Crystal, Space group, System, Method, Remark, Result
Q³ α-cristobalite SiO2(101) surface (4.9 SiOH nm⁻²), -, "band of the umbrella of CH3 bonded to C (one mode per cell) at the reacting site after the step O-H* + Si(nPr)(OMe)3 → O-Si(nPr)(OMe)2* + MeOH, 1.6 nm² cell", rev-vdW-DF2, such values missed their lab check in r2SCAN+rVV10; the product may have lower forms, ω_harm 1361 cm^-1
hydroxylated (-111) surface of monoclinic HfO2 with 2.3 terminal OH/nm² and 2.3 bridging OH/nm², -, "band of the bend of OH bonded to two Hf (mixed with the skeletal bend at OH bonded to two Hf; symmetric Hf-O stretch of OH bonded to two Hf; the 5th highest in wavenumber of 5 such; 2 modes per cell) at the reacting site after the step O-H* + HfBr4 → O-HfBr3* + HBr, 1.3 nm² cell", r2SCAN+rVV10, "such values missed their lab check in r2SCAN+rVV10; the product may have lower forms; less sure, as it couples to atoms that were held", harmonic vibrational frequency (intensity-weighted average) 488 cm^-1; vibrational wavenumber in the harmonic approximation with hydrogen exchanged for deuterium 438 cm^-1
"GaN(0001), with OH on three in four of the top Ga atoms and H2O on the rest", -, "band of the Ga-O stretch of OH bonded to Ga (mixed with the torsion of OH bonded to Ga; motion of the slab's own bonds; 10 modes per cell), 1.0 nm² cell", DFT-PBEsol, the slab has an unscreened polarization field, harmonic vibrational frequency (intensity-weighted average) 580 cm^-1
beta-Si3N4, -, "Hf_Si–Si_N pair, charge +4, Cs symmetry, local vibrational mode: the 3rd highest of 4 found about its light atoms, mostly of atoms other than the defect's Si, in a phonon gap", HSE06 at r2SCAN's lattice, "its lab check passed, but had no case like this; further local modes may be missing; may lie within the host's longitudinal optical band", harmonic vibrational wavenumber 773 cm^-1
Ge(111) with an adlayer of H, -, "band of the Ge-H stretch of GeH bonded to three Ge (one mode per cell) at the reacting site before the step AsH3(g) + H* → AsH2* + H2(g) (at a surface Ge atom), 1.2 nm² cell", r2SCAN+rVV10, -, ω_harm 2044 cm^-1; anharmonic frequency (Morse estimate) 1962 cm^-1; vibrational wavenumber in the harmonic approximation with hydrogen exchanged for deuterium 1455 cm^-1
clean Si(001)-2×1, -, "band of the symmetric Si-Cl stretch of Cl bonded to Si (one mode per cell) at the reacting site after the step SiH2Cl2(g) → SiHCl2* + H* (at the two atoms of one dimer (bare Ge and bare Ge)), 2.4 nm² cell", DFT-PBEsol, the product may have lower forms, ω_harm 511 cm^-1
"α-Al2O3(0001) (hydroxylated, bridging OH: 15.3 nm⁻²)", -, "band of the bend of OH bonded to two Al (mixed with the Al-O stretch of OH bonded to two Al; the 5th highest in wavenumber of 5 such; 2 modes per cell) at the reacting site after the step O-H* + MoCl5 → O-MoCl4* + HCl, 1.4 nm² cell", DFT-PBEsol, "such values missed their lab check in r2SCAN+rVV10; the product may have lower forms; less sure, as it couples to atoms that were held", harmonic vibrational frequency (intensity-weighted average) 706 cm^-1
4H-SiC, #186, "B_Si–C_Si pair, 4H polytype, charge +1, C1 symmetry, local vibrational mode: the highest of 5 found about its light atoms, mainly a stretch of C-C", PBEsol at r2SCAN's lattice, the structure may be metastable in r2SCAN; the structure changed as it relaxed; further local modes may be missing, harmonic vibrational wavenumber 1008 cm^-1
gaseous PbBr3, -, name: lead tribromide, ωB97X-D3(BJ), -, "vibrational wavenumber in the harmonic approximation (mode 1 out of 6, lowest first) 50 cm^-1; vibrational wavenumber in the harmonic approximation (mode 2 out of 6, lowest first) 51 cm^-1; vibrational wavenumber in the harmonic approximation (mode 3 out of 6, lowest first) 61 cm^-1; vibrational wavenumber in the harmonic approximation (mode 4 out of 6, lowest first) 208 cm^-1; vibrational wavenumber in the harmonic approximation (mode 5 out of 6, lowest first) 230 cm^-1; vibrational wavenumber in the harmonic approximation (mode 6 out of 6, lowest first) 230 cm^-1"
AlN(0001) covered by 3/4 ML OH + 1/4 ML H2O at Al atop sites, -, "band of the O-H stretch of hydrogen-bonded OH2 bonded to Al (the 6th highest in wavenumber of 6 such; one mode per cell), 1.0 nm² cell", DFT-PBEsol, the slab has an unscreened polarization field, ω_harm 2232 cm^-1
hydroxylated wurtzite ZnO(0001) (5.6 bridging OH/nm²), -, "band of the skeletal bend at Mo bonded to Cl and four O (mixed with the Zn-O stretch of O bonded to Mo and Zn; the higher in wavenumber of 2 such; one mode per cell) at the reacting site after the step O-H* + MoO2Cl2 → O-MoO2Cl* + HCl, 1.1 nm² cell", r2SCAN+rVV10, such values missed their lab check in r2SCAN+rVV10; the slab has an unscreened polarization field; the product may have lower forms, ω_harm 419 cm^-1; vibrational wavenumber in the harmonic approximation with hydrogen exchanged for deuterium 418 cm^-1
gaseous MoO2I, -, name: iododioxomolybdenum, ωB97X-D3(BJ), -, "vibrational wavenumber in the harmonic approximation (mode 1 out of 6, lowest first) 104 cm^-1; vibrational wavenumber in the harmonic approximation (mode 2 out of 6, lowest first) 141 cm^-1; vibrational wavenumber in the harmonic approximation (mode 3 out of 6, lowest first) 232 cm^-1; vibrational wavenumber in the harmonic approximation (mode 4 out of 6, lowest first) 374 cm^-1; vibrational wavenumber in the harmonic approximation (mode 5 out of 6, lowest first) 1029 cm^-1; vibrational wavenumber in the harmonic approximation (mode 6 out of 6, lowest first) 1085 cm^-1"